DFT results

gallium arsenide, N atom occupying an As lattice site next to the Ga vacancy, charge -1, spin 1, about Cs symmetry, nucleus: N with 3 Ga at 1.92 Å, part of the defect, 4.34 Å from the atom with the most spin
functional: HSE
¹⁴N isotropic hyperfine coupling constant: 0.04 MHz
¹⁴N anisotropic hyperfine constant b (A∥ = a + 2b): 0.20 MHz
¹⁴N NQCC: -3.54 MHz
asymmetry parameter of the electric-field-gradient (EFG) tensor: 0.03
Voronoi atomic spin population ρ: 0.011 electrons
p contribution to the site's PAW-sphere spin magnetisation: 0.007 electrons

aluminum nitride, As atom occupying an Al lattice site, charge -3, spin 1/2, about C1 symmetry, nucleus: N with 4 Al at 1.86 to 1.94 Å, 3.17 Å from the atom with the most spin
functional: r2SCAN on HSE06 geometries
remark: this charge is never the stable one; in a test radical the isotropic part was over 25% off the all-electron value
¹⁴N isotropic hyperfine coupling constant: 21.3 MHz
¹⁴N anisotropic hyperfine constant b (A∥ = a + 2b): 1.96 MHz

zincblende SiGe [F-43m, cubic], N atom occupying a Si lattice site, an ordered alloy, charge 0, spin 1/2, about Td symmetry, nucleus: N with 4 Ge at 2.11 to 2.13 Å, part of the defect, 2.11 Å from the atom with the most spin
functional: PBEsol on HSE06 geometries
¹⁴N isotropic hyperfine coupling constant: 189 MHz
¹⁴N anisotropic hyperfine constant b (A∥ = a + 2b): 0.00 MHz
¹⁴N NQCC: 0.00 MHz
Voronoi atomic spin population ρ: 0.091 electrons

alpha-alumina, N atom occupying an O lattice site next to a N atom occupying an O lattice site, charge -1, spin 1/2, about C1 symmetry, nucleus: N with 4 Al at 1.87 to 1.99 Å, part of the defect and with the most spin
functional: r2SCAN on HSE06 geometries
remark: in a test radical the isotropic part was over 25% off the all-electron value
¹⁴N isotropic hyperfine coupling constant: 38.1 MHz
¹⁴N anisotropic hyperfine constant b (A∥ = a + 2b): 30.1 MHz

β-silicon nitride, Ta in an interstitial position, charge +1, spin 1, about S6 symmetry, nucleus: N with 3 Si at 1.71 to 1.73 Å, 4.46 Å from the atom with the most spin, mean of 6 alike
functional: DD-PBE0 on HSE06 geometries
¹⁴N isotropic hyperfine coupling constant: 0.53 MHz
¹⁴N anisotropic hyperfine constant b (A∥ = a + 2b): 0.10 MHz
¹⁴N NQCC: -2.42 MHz
Voronoi atomic spin population ρ: 0.002 electrons

gallium nitride, Ti in an interstitial position, charge +1, spin 3/2, about C3v symmetry, nucleus: N with 4 Ga at 1.96 to 2.03 Å and 1 Ti at 2.38 Å, 2.38 Å from the atom with the most spin, mean of 3 alike
functional: r2SCAN on HSE06 geometries
remark: the ground state is unsure; in a test radical the isotropic part was over 25% off the all-electron value
¹⁴N isotropic hyperfine coupling constant: 5.30 MHz
¹⁴N anisotropic hyperfine constant b (A∥ = a + 2b): 0.49 MHz

Si2N2O [Cmc21], vacancy of N, charge +2, spin 1/2, about C1 symmetry, nucleus: N with 3 Si at 1.69 to 1.74 Å, 1.69 Å from the atom with the most spin
functional: HSE
remark: this charge is never the stable one
¹⁴N isotropic hyperfine coupling constant: 12.6 MHz
¹⁴N anisotropic hyperfine constant b (A∥ = a + 2b): 2.98 MHz
¹⁴N NQCC: -2.22 MHz
asymmetry parameter of the electric-field-gradient (EFG) tensor: 0.26
Voronoi atomic spin population ρ: 0.054 electrons
s-orbital spin population in the atom's PAW sphere: 0.005 electrons

hexagonal boron nitride, B vacancy next to H in an interstitial position, at the measured lattice, charge 0, spin 1, about C2v symmetry, nucleus: N with 3 B at 1.44 to 1.45 Å, 2.36 Å from the atom with the most spin, mean of 2 alike, the higher in isotropic coupling's size of 2 such
functional: HSE
¹⁴N isotropic hyperfine coupling constant: 6.93 MHz
¹⁴N anisotropic hyperfine constant b (A∥ = a + 2b): 1.53 MHz
Voronoi atomic spin population ρ: 0.046 electrons
s-orbital spin population in the atom's PAW sphere: 0.005 electrons
p contribution to the site's PAW-sphere spin magnetisation: 0.036 electrons

monoclinic gallium oxide, N atom occupying an O lattice site next to a N atom occupying an O lattice site, charge -1, spin 1/2, on the O site with 3 Ga at a mean 1.87 Å and the O site with 3 Ga at a mean 1.87 Å, about C2h symmetry, nucleus: N with 3 Ga at 1.85 to 1.90 Å, part of the defect and with the most spin, mean of 2 alike
functional: HSE
remark: this charge is never the stable one
¹⁴N isotropic hyperfine coupling constant: 51.9 MHz
¹⁴N anisotropic hyperfine constant b (A∥ = a + 2b): 24.3 MHz
¹⁴N NQCC: 0.81 MHz
asymmetry parameter of the electric-field-gradient (EFG) tensor: 0.53
Voronoi atomic spin population ρ: 0.484 electrons
s-orbital spin population in the atom's PAW sphere: 0.024 electrons

bixbyite indium oxide, N atom occupying an O lattice site next to a N atom occupying an O lattice site, charge +3, spin 1/2, about C1 symmetry, nucleus: N with 1 N at 1.18 Å and 2 In at 2.34 to 2.45 Å, part of the defect, 1.18 Å from the atom with the most spin
functional: PBEsol on HSE06 geometries
¹⁴N isotropic hyperfine coupling constant: 2.63 MHz
¹⁴N anisotropic hyperfine constant b (A∥ = a + 2b): 20.2 MHz
¹⁴N NQCC: 4.53 MHz
Voronoi atomic spin population ρ: 0.379 electrons

α-quartz germanium dioxide, N atom occupying an O lattice site, charge +1, spin 1, about C1 symmetry, nucleus: N with 2 Ge at 1.93 to 1.95 Å, part of the defect and with the most spin
functional: HSE
remark: a lower, rearranged state exists
¹⁴N isotropic hyperfine coupling constant: 30.7 MHz
¹⁴N anisotropic hyperfine constant b (A∥ = a + 2b): -22.2 MHz
¹⁴N NQCC: -3.61 MHz
asymmetry parameter of the electric-field-gradient (EFG) tensor: 0.05
Voronoi atomic spin population ρ: 1.839 electrons
s-orbital spin population in the atom's PAW sphere: 0.046 electrons

4H-silicon carbide [P63mc, hexagonal], As atom occupying a Si lattice site next to a N atom occupying a C lattice site, 4H polytype, charge +1, spin 1/2, on the hexagonal site of C and the quasi-cubic site of Si, about Cs symmetry, nucleus: N with 3 Si at 1.80 to 1.81 Å, part of the defect, 2.39 Å from the atom with the most spin
functional: PBEsol on HSE06 geometries
¹⁴N isotropic hyperfine coupling constant: 63.0 MHz
¹⁴N anisotropic hyperfine constant b (A∥ = a + 2b): 10.6 MHz
¹⁴N NQCC: -0.72 MHz
Voronoi atomic spin population ρ: 0.222 electrons

o-hafnium oxide [Pca21, orthorhombic], N atom occupying an O lattice site, charge 0, spin 1/2, on the O site with 3 Hf at a mean 2.10 Å, about C1 symmetry, nucleus: N with 3 Hf at 2.10 to 2.18 Å, part of the defect and with the most spin
functional: DD-PBE0 on HSE06 geometries
remark: the electron may be partly the host's own
¹⁴N isotropic hyperfine coupling constant: 17.9 MHz
¹⁴N anisotropic hyperfine constant b (A∥ = a + 2b): 36.8 MHz
¹⁴N NQCC: 6.09 MHz
Voronoi atomic spin population ρ: 0.833 electrons

zircon-type hafnium silicate, N atom occupying an O lattice site, charge 0, spin 1/2, about Cs symmetry, nucleus: N with 1 Si at 1.71 Å and 2 Hf at 2.16 to 2.27 Å, part of the defect and with the most spin
functional: r2SCAN on HSE06 geometries
remark: in a test radical the isotropic part was over 25% off the all-electron value
¹⁴N isotropic hyperfine coupling constant: 46.3 MHz
¹⁴N anisotropic hyperfine constant b (A∥ = a + 2b): 38.4 MHz

HfZrO4 [Pc], interstitial N, polar orthorhombic phase, Hf and Zr in alternate (001) planes, charge +2, spin 1/2, about C1 symmetry, nucleus: N with 2 O at 1.31 to 1.37 Å, 1 Zr at 2.16 Å and 1 Hf at 2.37 Å, part of the defect and with the most spin
functional: DD-PBE0 on HSE06 geometries
¹⁴N isotropic hyperfine coupling constant: 34.9 MHz
¹⁴N anisotropic hyperfine constant b (A∥ = a + 2b): 36.0 MHz
¹⁴N NQCC: 4.84 MHz
Voronoi atomic spin population ρ: 0.573 electrons